Computed values

ferroelectric lithium tantalate [R3c], Al_{Ta} defect / r²SCAN (remark: this charge state isn't settled) / on-site magnetic moment of Al in the +3 charge state, integrated over the PAW sphere 0.00 μB / on-site magnetic moment of Al in the +1 charge state, integrated over the PAW sphere 0.00 μB